crystal & symmetry & case & method & remark & result & experiment \\
\hline
Nb2Co5Ir & I4/mmm & - & PET-OMat-S (machine-learned potential) & - & shear sound speed (polycrystalline) 3.379 km s⁻¹; Debye temperature (elastic) 479.1 K & - \\
AgAuMg2Ba & I4mm & Sr atom occupying a Ba lattice site, substituted fraction x = 1/5 & GGA-PBEsol & - & electronic DOS in a window of about ±0.4 eV centered on the Fermi energy 0.518 states/eV per atom & - \\
(1 0 0) Al2AuPtCa surface & P4/nmm & film thickness 8.6 Å & r2SCAN+SOC & doubtful & electronic DOS in a window of about ±0.2 eV centered on the Fermi energy 0.525 states/eV per atom & - \\
(10-10) Hf2As surface & P-62m & film thickness 18.7 Å & LDA & - & E_vac − EF 4.17 eV & - \\
Ir5NbTa4 & P4/mmm & - & rev-vdW-DF2 & doubtful: it includes the strain energy of another functional's geometry & ΔEf -0.59 eV atom⁻¹ & - \\
ZrAuGe2 & C2/m & neutral Au-on-Ge antisite (next to 4 Au and 4 Zr), 32-atom cell & HSE & - & electronic DOS in a window of about ±0.4 eV centered on the Fermi energy 0.343 states/eV per atom & - \\
W2P3 & C2/m & S substituting for P (site 1 of 3), 1 in 18 & rev-vdW-DF2 & - & electronic DOS in a window of about ±0.4 eV centered on the Fermi energy 0.362 states/eV per atom & - \\
(0 1 0) BiSc6Se3 surface & P21/m & film thickness 7.7 Å & HSE & doubtful: it includes the strain energy of another functional's geometry & surface energy σ 0.97 J/m^2 & - \\
Cu2AgPd3 & P-3m1 & - & PET-OMAD-S (machine-learned potential) & without LO-TO splitting & maximum zone-center phonon frequency (no LO-TO splitting) 244 cm-1 & - \\
Ca3GaO & Pm-3m & Si substituting for Ga, 1 in 7 & r²SCAN & - & substitution energy -0.52 eV & - \\
Mo7Ti & R-3m & neutral Mo-on-Ti antisite defect, 32-site supercell, μ_Ti at the Ti-rich limit & r2SCAN+rVV10 & - & E_form 0.61 eV & - \\
LaBSiO5 & P31 & neutral Cu interstitial, 24-atom host supercell & HSE & - & computed largest gap near EF 2.601 eV; computed HOMO-LUMO gap 1.349 eV; total spin moment ms of the cell 1 μ_B & - \\
Al8Mo2Ti & Cm & - & GGA-PBEsol & - & electronic DOS in a window of about ±0.4 eV centered on the Fermi energy 0.450 states/eV per atom & - \\
SrCu2GeS4 & P3221 & neutral S vacancy (site 2 of 2), 24-atom cell & LDA & - & computed largest gap near EF 1.175 eV; computed HOMO-LUMO gap 1.175 eV & undoped SrCu2GeS4 (trigonal): band gap = 2.8 eV \\
SnHf4Ge & P4/mcc & neutral Hf monovacancy, relative to the pure elements, supercell of 24 atoms & GGA-PBEsol & - & E_form 3.73 eV & - \\
RhLaGe & C2/m & - & LDA & doubtful: it includes the strain energy of another functional's geometry & ΔEf -0.85 eV atom⁻¹ & - \\